Simulation summary

r2SCAN run on TmNiAl2 intermetallic (#63) finished: Tm 5d contribution to N(EF) in states per eV per Tm atom = 0.59, Ni 3d contribution to N(EF) in states per eV per Ni atom = 0.25, Al 3p contribution to N(EF) in states per eV per Al atom = 0.26
r2SCAN run on Y2Ir2Al3 (C2/m) finished: Y 4d contribution to N(EF) in states per eV per Y atom = 0.55, Ir 5d contribution to N(EF) in states per eV per Ir atom = 0.27, Al 3p contribution to N(EF) in states per eV per Al atom = 0.36
r2SCAN with spin–orbit coupling run on Ag2HgSI2 (#36) finished: valence-band spin splitting Δv = 18 meV, magnitude of the conduction-band spin splitting = 0.00 meV, k-linear conduction-band spin-splitting coefficient = 0.05 eV Å
r2SCAN run on Y3Hf3CoTe2 (yttrium hafnium cobalt telluride) (#189) finished: Y 4d contribution to N(EF) in states per eV per Y atom = 0.73, Hf 5d contribution to N(EF) in states per eV per Hf atom = 1.02, Co 3d contribution to N(EF) in states per eV per Co atom = 1.12, Te 5s contribution to N(EF) in states per eV per Te atom = 0.001, Te 5p contribution to N(EF) in states per eV per Te atom = 0.033
r2SCAN+U run on ferroaxinite (Ca2FeAl2HSi4BO16) finished: CBM effective mass = 27.00 mₑ
r2SCAN run on LaZn2InAl intermetallic (#119) finished: real dielectric function ε1(633 nm) = 2.0, ε2 at 633 nm = 27
r2SCAN run on Mn5As4 (manganese arsenide) (#87) finished: mean atomic volume = 18 A^3/atom
r2SCAN run on Li2MgPd3O8 (lithium magnesium palladium oxide) (#166) finished: ΔEf = -1.3 eV per atom
r2SCAN run on MnSc2S4 (manganese scandium sulfide) (#12) finished: mean Bader atomic volume of manganese = 11.5 Å^3, mean Bader atomic volume of scandium = 10.1 Å^3, mean Bader atomic volume of sulfur = 27.5 Å^3
r2SCAN run on Ti3Ni2Ga3 intermetallic (#189) finished: elastic stiffness constant C11 = 241 GPa, elastic stiffness constant C12 = 101 GPa, elastic stiffness constant C13 = 110 GPa, elastic stiffness constant C33 = 185 GPa, elastic stiffness constant C44 = 97.0 GPa
r2SCAN run on Cs2Ti(IO3)6 (#148) finished: mh (∥ ab) = 5.7 mₑ, c-axis hole effective mass = 3.6 mₑ
r2SCAN+U run on MnTiO3 (manganese titanium oxide) (#12) finished: electric field gradient Vzz at Mn = 4.43 ×10²¹ V/m², Mn-site field-gradient asymmetry parameter = 0.26, absolute value of the nuclear quadrupole coupling constant of manganese = 35.4 MHz, highest ν_NQR(Mn) = 10.5 MHz, electric field gradient Vzz at Ti = -3.31 ×10²¹ V/m², Ti-site field-gradient asymmetry parameter = 0.55
r2SCAN run on Sc2MnGa3 intermetallic (#194) finished: Mn–Ga nearest-neighbor distance = 2.60 Å, Sc–Ga nearest-neighbor distance = 2.96 Å
r2SCAN run on GdPt2Ge2 (gadolinium platinum germanide) (#129) finished: 4s-projected electron count per Ge site in the occupied bands = 1.4, EF-referenced center of mass of the occupied Ge 4s partial DOS = -9.54 eV, 4p-projected electron count per Ge site in the occupied bands = 2.9, EF-referenced center of mass of the occupied Ge 4p partial DOS = -4.15 eV
r2SCAN+U run on RbCu4F8 (rubidium copper fluoride) (#12) finished: magnetic moment = 0.2 Bohr magnetons per atom
r2SCAN shifted to the HSE06 gap run on Li3Mg2NpO6 (lithium magnesium neptunium oxide) (#12) finished: refractive index (589 nm, 34° from c) = 1.82, refractive index along the b axis at 589 nm = 1.89, RI at 589 nm (vibration direction 17° from a) = 1.93
r2SCAN run on Fe2Ni intermetallic (#164) finished: 3d-projected electron count per Fe site in the occupied bands = 6.7, EF-referenced center of mass of the occupied Fe 3d partial DOS = -2.90 eV, 3d-projected electron count per Ni site in the occupied bands = 8.8, EF-referenced center of mass of the occupied Ni 3d partial DOS = -2.37 eV
r2SCAN run on CaPd3In2 intermetallic (#194) (remark: metallic, and in good metals electrons carry most of the heat) finished: Pugh's ratio B/G = 2.51, compressional wave velocity = 4.08 km s⁻¹, transverse speed of sound = 2.08 km s⁻¹, Debye velocity = 2.33 km s⁻¹, Debye temperature TD = 258 K, minimum lattice thermal conductivity = 0.64 W/(m K)
r2SCAN run on Li(H2S)(SH) (C2/m) finished: r2SCAN-calculated gap in the absence of spin-orbit effects = 4.45 eV
r2SCAN+rVV10 run on CuC10N4H4S4Cl2 (#2) finished: C–H nearest-neighbor distance = 1.08 Å, C–N nearest-neighbor distance = 1.31 Å, NN C–C separation = 1.35 Å, C–S nearest-neighbor distance = 1.73 Å, Cu–N nearest-neighbor distance = 2.09 Å, Cu–Cl nearest-neighbor distance = 2.23 Å
r2SCAN run on La5Ga3 intermetallic (#140) finished: ρλ product along the least favorable axis = 69.6 ×10⁻¹⁶ Ω m², spin polarization of the current = -3 %
r2SCAN run on Na2S2O6·2H2O (#62) finished: H–O nearest-neighbor distance = 0.97 Å, S–O nearest-neighbor distance = 1.46 Å, Na–O nearest-neighbor distance = 2.33 Å
r2SCAN run on MoCo5 intermetallic (#189) finished: real dielectric function ε1(633 nm) = 4.8, ε2 at 633 nm = 37
r2SCAN+rVV10 run on Cs2Ag2CdCl6 (cesium silver cadmium chloride) (#166) finished: electron DOS effective mass = 0.31 mₑ, Nc at room temperature = 4.3e+18 per cm³, energy separation to the next conduction band = 2.07 eV, valence-band hole effective mass = 2.1 mₑ, valence-band density-of-states effective mass = 7.0 mₑ, effective density of states at the valence band edge at room temperature = 4.7e+20 per cm³
r2SCAN+rVV10 run on Nb2IrSe6 (niobium iridium selenide) (#12) finished: 400–700 nm absorption cross section per volume of a sphere in water in the small-particle limit = 7.4 μm²/μm³, 700–1350 nm absorption cross section per volume of a sphere in water in the small-particle limit = 3.3 μm²/μm³
HSE06 run on K2LiSbS4 (#121) finished: calculated direct band gap = 3.53 eV, calculated band gap in the presence of spin-orbit coupling = 3.48 eV, calculated Eg^dir (with SOC) = 3.52 eV
r2SCAN run on CaPdAgIn intermetallic (#216) finished: reflectivity (450 nm) = 46 %, reflectivity (550 nm) = 77 %, reflectivity (633 nm) = 84 %, reflectivity (650 nm) = 84 %
r2SCAN+rVV10 run on C6H18I6N2Pb (#14) finished: m*h,b = 0.46 mₑ, hole effective mass mh* at 3° from [001] = 0.55 mₑ, m* of holes at 3° from the normal to (100) = 4.5 mₑ
r2SCAN run on MnPd9In2 intermetallic (#123) finished: modulus of rigidity = 46.3 GPa, tensile modulus = 127 GPa, lateral contraction ratio ν = 0.37, theoretical density = 11 g/cm³, bulk modulus under hydrostatic loading = 161 GPa, universal anisotropy factor AU = 1.7
r2SCAN run on Am2O2S (#164) finished: unsigned on-site spin magnetic moment (Am, w/ SOC) = 5.24 μB, net spin moment μS from a spin-orbit calculation = 11.67 μB per formula unit
HSE06 run on K2GaAlTe4 (I-4) finished: calculated direct band gap = 2.53 eV, calculated band gap in the presence of spin-orbit coupling = 2.28 eV, calculated Eg^dir (with SOC) = 2.40 eV
r2SCAN run on V2W3Mo (C2/m) finished: calculated band gap = 0.0 eV